{"compound": "H/Mo(110) at a coverage of 4.8 atoms/nm²", "system": "recoil ejection of MoH from the surface, MoH with its shared ligands kicked outward normal to the surface, its Mo bonded to 10 surface Mo and 1 surface H atoms, its H atoms making 2 bonds to surface Mo, Mo 1.10 Å under the uppermost atom, 0.84 nm², 0 K", "method": "r2SCAN molecular dynamics", "remark": "not checked against measurements", "est. post-escape outward K.E. of Mo (recoil energy 7.958 eV) [eV]": 0.09, "est. post-escape outward K.E. of Mo (recoil energy 12.36 eV) [eV]": 4.60}